DFT results

compound, symmetry, case, functional, remark, result
(0001) surface of LaF3, -, "ligand transfer F* + Hhfac → hfac* + HF, which hands hfac to a top La atom (originally bonded to 9 F), in-plane supercell area: 1.33 nm2", r2SCAN+rVV10, this method missed its lab check on barriers; includes a rearrangement after desorption; the barrier may be largely the molecule's release from another site; the saddle may be that of another motion, "overall energy barrier, desorption included (largest energy rise from any state to any later state) 0.88 eV"
Os2Al3-type Ru2Al3(110) / 3.2 O atoms nm⁻² / Os2Al3-type Ru2Al3(110), -, "lower layer first, close-packed rows parallel", DFT-r2SCAN, an idealized interface, oxygen net Bader charge per unit area -5.6 e/nm²
"one tungsten atom on an unsupported 1T-HfSe2 monolayer with two selenium vacancies, one on each side, at the closest possible distance", -, -, rev-vdW-DF2 on r2SCAN+rVV10 geometries, not checked against measurements; may not be converged; the empty opening is metastable; assumes that the spin changes freely, activation energy for penetration of the sheet from the site where it lands 1.13 eV
β-Ga2O3 (space group C2/m) doped with 1.6×10²¹ cm⁻³ I (2.78% substitution on the O sublattice), -, "periodic array of neutral dopants, site beside 3 Ga (1 of them tetrahedral), at the undoped r2SCAN lattice, no spin-orbit coupling", LAK on r2SCAN geometries, not checked against measurements; forms that distort the whole host were lower; the valence band edge is ill-defined, computed mean energy of the I p level in the gap (above the valence band edge) 0.52 eV; computed bottom of the I p level in the gap (above the valence band edge) 0.14 eV; computed top of the I p level in the gap (above the valence band edge) 0.81 eV; filling fraction of the gap level with I p character 100 %; share on I of the I p level in the gap 37 %
adsorbate-free (111) surface of CoSi2 with Si/Co/Si as its top three atomic layers, -, "N atom (in C3H10AlN; bonded to 3 C and Al) of reacted AlH3(NMe3) (split into C3H11AlN (on Co and Si) and H (on Co)), surface coverage 0.91 nm⁻²", PBEsol ΔSCF on r2SCAN+rVV10 geometries, not checked against measurements; other products may be lower; the hole is probably overscreened in this small cell, "core-level N 1s binding-energy shift (relative to N bonded to 3 C and Al in gaseous AlH3(NMe3), after adding the adsorbate-free surface's work function) -0.03 eV"
amorphous phase of In-Ga-Zn-O with 1:3:2 cation stoichiometry, -, "Zn atom (with a share of the trapped electrons; neighbours O at 1.92, 1.92 and 1.98 Å; nearest metal Ga at 2.51 Å; 4.36 Å from the defect) at an O vacancy holding one H (charge -1; as H on metal; the missing O was bonded to 2 In, 1 Ga and 1 Zn; nearest metals In at 2.0 Å, In at 2.2 Å, Ga at 2.2 Å, Zn at 2.3 Å and Ga at 3.5 Å)", DFT-r2SCAN, "a learned potential made the glass; metals trap two of the electrons, and in HSE06 such forms are almost never as stable as charge +1", Δns in the atomic sphere relative to the same atom without the defect 0.07
bare Mo(110) slab, -, "C atom (bonded to H, 2 C and Ru, and to Mo of the surface; one of 2 alike) of intact adsorbed RuCp2, surface coverage 0.89 nm⁻²", PBEsol ΔSCF on r2SCAN+rVV10 geometries, "its lab check passed, but had no case like this; partly dissociated, with a bond stretched by over 18%", "C 1s BE (vs. EF, one-point calibration to experiment) 284.46 eV"
"vacancy-compensated Lu-doped Pca2₁ HfO2, Lu on 12.5% of cation sites and vacancies on 3.12% of O sites", -, "zero external stress, one special quasi-random Hf28Lu4O62 cell, domain-wall-free switching with interchange of the spacer and polar layers", DFT (LDA), the same calculation in r2SCAN+rVV10 missed its lab check; real films switch at far lower fields, "forward intrinsic coercive field (maximum-slope estimate from the switching path) 7.9 MV/cm; intrinsic coercive field for backward switching, from the steepest slope of the energy path 4.6 MV/cm"
Ir_6 supported on α-cristobalite SiO2(101) at a surface NH2 coverage of 4.9 nm⁻², -, non-reacted adsorption configuration, r2SCAN+rVV10, "this method missed its lab check; may include a change of the surface itself; the program warned about an electronic state; the surface is metastable, as it has a lower form", energy of the heaped or upright form less the flat-lying form -2.13 eV
4H-carborundum, P6_3mc, Au_i center, r2SCAN with HSE06 band edges, "a lower state may be missing; spin-orbit coupling matters here, and is left out; less sure for a partly filled d or f shell; a charge may not be stable; an unsure finite-size correction; the host's gap may be too narrow; the guest may have taken a host atom's site", charge-state transition level (3+/2+) referenced to the VBM 0.06 eV; charge-state transition level (3+/2+) under the CBM 3.07 eV
a-InGaZnO4 (cooling rate 270 K/ps), -, "O atom (bonded to 2 In and 1 Zn; to 2 In and 2 Zn without the defect; 3.78 Å from the defect) at an O vacancy holding two H (charge +2; as one H on metal and a hydroxyl; the missing O was bonded to 2 Ga and 1 Zn; nearest metals Ga at 1.8 Å, Zn at 1.9 Å, Ga at 2.4 Å, In at 2.8 Å and Zn at 3.6 Å)", HSE06 on r2SCAN geometries, such values missed their lab check; a learned potential made the glass; includes a lasting rearrangement of the glass, ¹⁷O quadrupolar coupling constant C_Q 4.87 MHz
amorphous In-Ga-Zn oxide (In:Ga:Zn = 1:1:2), -, "O atom (bonded to 2 In, 1 Ga and 1 Zn; 3.53 Å from the defect) at an O vacancy holding one H (charge -1; as H on metal; the missing O was bonded to 2 In and 2 Zn; nearest metals In at 1.7 Å, Zn at 1.9 Å, Zn at 2.0 Å, Zn at 2.6 Å and Zn at 3.3 Å)", HSE06 on r2SCAN geometries, "such values missed their lab check; a learned potential made the glass; it may ionize in a larger cell; metals trap two of the electrons, and in HSE06 such forms are almost never as stable as charge +1; includes a lasting rearrangement of the glass", ¹⁷O quadrupolar coupling constant C_Q -3.98 MHz
amorphous phase of In-Ga-Zn-O with 2:1:1 cation stoichiometry, -, "O atom (bonded to 2 In and 1 Zn; 3.74 Å from the defect) at interstitial H (charge +1; as a hydroxyl; nearest metals Zn at 2.3 Å, In at 2.6 Å, In at 2.7 Å, In at 2.9 Å and In at 2.9 Å)", DFT-r2SCAN, such values missed their lab check; a learned potential made the glass, ¹⁷O quadrupolar coupling constant C_Q 4.32 MHz; ηQ 0.43
CH3C(CH)O on Ni(111), -, -, r2SCAN+rVV10//rev-vdW-DF2, the same calculation in rev-vdW-DF2 missed its lab check, "formation energy taking CH4(g), H2O(g) and H2(g) as reference states 2.85 eV"
bare ruthenium (0001) substrate, -, "band of the bend of CH bonded to two C and Ru (mixed with the C-C stretch of CH bonded to two C and Ru; the highest in wavenumber of 7 such; one mode per cell) at the reacting site after the step aniline → NHPh* + H* (aniline dissociates at a bond to H), slab model with a cell area of 1.0 nm²", r2SCAN+rVV10, such values missed their lab check in r2SCAN+rVV10; the product may have lower forms, harmonic normal-mode frequency 1418 cm-1; harmonic frequency of the deuterated isotopologue (D replacing H) 1323 cm-1
gas-phase ligand-exchange reaction MoOCl4 + Al(C2H5)3 → MoO(C2H5)Cl3 + Al(C2H5)2Cl, -, -, PW6B95-D3(BJ)//ωB97X-D3(BJ), not checked against measurements, "enthalpy of activation at 298 K (singlet pathway, from separated reactants) -45.1 kJ/mol"
α-aluminum(III) oxide, R-3c, "N_O center, global-minimum configuration found for each charge state", DD-r2SCAN, not checked against measurements, "charge-state transition level (0/-) referenced to the VBM 4.16 eV; pressure coefficient of ε(0/-1) − EV 5 meV/GPa; pressure dependence of the (0/-1) level depth below EC, d(EC − ET)/dP 45 meV/GPa"
aqueous cleavage of the Si-O bond of Si(OH)3-OB(OH)3⁻ (a cluster model of borosilicate glass) by acid hydrolysis with H3O⁺, -, "3 additional explicit water molecules, 1 M etchant, associative mechanism", LC-ωPBE-D3(BJ)/SMD//B3LYP-D4, this method missed its lab check; the change with temperature is unreliable, log10(k_Eyring/s⁻¹) per bond at 80 °C with 1 mol/L etchant 3.6; log10(k_Eyring/s⁻¹) per bond at 160 °C with 1 mol/L etchant 3.5
a-Ta2O5 with a surface OH coverage of 4.7 per nm², -, "H2O adsorbed on a full inhibitor layer of butanethiol (bound by BuSH + OH* → C4H9S* + H2O; 3.1 per nm²), 1.27 nm² periodic slab model", ωB97M-V//r2SCAN+rVV10, r2SCAN+rVV10 missed its lab check on layers' densities and losses; one patch of a glass that a learned potential made; the slab has a lower form, energy change on adsorption of the intact molecule (negative if bound) -0.88 eV
gas-phase dissociative electron attachment e⁻ + InCl2(OSiMe3) → InCl2⁻ + OSiMe3, -, -, PBE0-D3(BJ)//ωB97X-D3(BJ), not checked against measurements, thermochemical threshold at 0 K 0.29 eV
aluminium nitride, -, "(O_N–Va_Al) defect complex, charge +1, spin 3/2, about Cs symmetry, nucleus: Al with 4 N at 1.87 to 1.88 Å, 1.88 Å from the atom with the most spin, mean of 2 alike, the higher in isotropic coupling's size of 2 such", PBEsol on HSE06 geometries, "a state with opposed spins is lower; the ground state is unsure; the sign means little, as η is near 1", ²⁷Al CQ -2.74 MHz
niobium trialuminide, I4/mmm, "N_i center, TiAl3 prototype, Pearson symbol tI8", LAK + defect scattering theory, "not checked against measurements; only the initial slope, as a whole at.% may add far less", isotropic average of the dilute-limit defect resistivity per at.% 96.7 μΩ cm per at.%
gaseous HfCl2(OEt)⁻, -, anion of: dichloro(ethoxo)hafnium, ωB97M-V//ωB97X-D3(BJ), -, lowest-energy spin multiplicity 1
gallium monophosphide, -, "(Va_Ga–Va_P) defect complex, charge +2, spin 1, about Cs symmetry, nucleus: Ga with 4 P at 2.35 to 2.37 Å, 2.35 Å from the atom with the most spin", DFT-HSE06, -, Voronoi atomic spin population ρ 0.006 electrons; net s-electron spin within the atom's projector augmented-wave sphere -0.003 electrons; atomic p spin population ρp (PAW sphere) -0.003 electrons; d-orbital spin population in the atom's PAW sphere 0.008 electrons